{"compound": "CrVO5", "space_group": "C2, no. 5", "method": "r2SCAN+U", "E_f [eV atom⁻¹]": -1.99}
{"compound": "Zr11Ni8", "space_group": "Immm", "system": "(010) surface, no spin", "method": "DFT-r2SCAN", "surface energy per unit area [J/m²]": 1.63}